First-principles data

r2SCAN+rVV10 run on orthorhombic K4GeSe4 (Pnma, no. 62) finished: lowest optical vibration at Γ = -7 cm⁻¹, highest vibration at Γ, with the longitudinal shift = 290 cm⁻¹, polar coupling factor 1/ε∞ − 1/ε0 = 0.1293
r2SCAN run on trigonal Sc6O (P-31m, no. 162) finished: bulk modulus = 73 GPa
r2SCAN+rVV10 run on tetragonal Ba4HfAs4 (P42/nmc, no. 137) finished: magnetic moment = 0.00 μB per atom
r2SCANh run on tetragonal Zn5SeS4 (I-4, no. 82) finished: volume = 20.2 Å³ per atom
r2SCAN+rVV10 run on tetragonal Cu2WTe4 (I-42m, no. 121) finished: magnetic moment = 0.00 μB per atom
r2SCAN+rVV10 run on AgSbTe (C2/m) finished: bulk modulus = 36 GPa
r2SCAN run on monoclinic Sc3AlC4 (Cm, no. 8) finished: magnetic moment = 0.00 μB per atom
HSE06 run on orthorhombic Ca3SnF2 (Cmcm, no. 63) finished: calculated least direct gap = 1.46 eV
Meep, on r2SCAN run on cubic Ti2WGa (Fm-3m, no. 225) finished: contrast of the mask's dense lines = 93.0 %, mask's difference in best focus between two pitches = 9.9 nm
r2SCAN run on cubic Hf3Ga2N (P4132, no. 213) finished: density = 12.06 g/cm³, energy above competing phases = 141 meV/atom, cohesive energy = 5.83 eV/atom, states at Fermi level = 0.56 per eV per atom
r2SCAN run on GdBN2 (R-3c) finished: free path beyond which half of the heat is carried at 300 K by the Boltzmann equation in r2SCAN = 35.5 nm, share of the heat-carrying phonons' scattering that is by four-phonon collisions at 300 K by the Boltzmann equation in r2SCAN = 5.8 %, share of the lattice thermal conductivity in r2SCAN at 300 K that is left in grains of 50 nm = 60.4 %
HSE06 run on rhombohedral Li3TbTe3 (R-3, no. 148) (remark: 4f levels left out) finished: calculated band gap = 2.51 eV